Computed values

- AsNiZn (F-43m), In substituting for Zn (InZn), 1 of 8 replaced: PBEsol substitutional energy 0.34 eV
- IO2PbSb(100) surface (Cmcm), 8.6 Å thin film: BEEF-vdW electron affinity χ 4.59 eV
- Mo2Ru5(10-11) surface (R-3m), 9.3 Å thin film: r2SCAN average nearest-neighbor distance ⟨d_NN⟩ 2.548 Å, slab thickness between the outermost nuclei 8.707 Å, shortest interatomic distance 2.434 Å
- ordered TaPtAl0.25In0.75 (P-43m): HSE06 E_f -0.62 eV per atom
- IrAsTe (Pmn21), neutral As vacancy, 24-atom cell: HSE06 (remark: doubtful: a missing or small moment may come from starting with too little spin, or none) calculated HOMO-LUMO energy gap ΔE_HL 0.000 eV, total spin magnetic moment of the cell 0.000 Bohr magnetons, largest local magnetic moment (spin contribution) 0.000 Bohr magnetons
- AuNa3O2 (P4_2/mnm), Mg substituting for Au (MgAu), 1 of 8 replaced: PBEsol total spin magnetic moment of the cell 1 Bohr magnetons, largest local magnetic moment (spin contribution) 0.022 Bohr magnetons
- AgAu7In6Sn2 (Pmm2), neutral In interstitial (In(i)), 32-atom simulation cell: r2SCAN largest host-atom relaxation distance 0.801 Å
- Ag6Au2Sb(010) surface (Immm), 13.0 Å thin film: HSE06 mean density of states in a window of roughly ±0.2 eV centred on E_F 0.279 states/eV per atom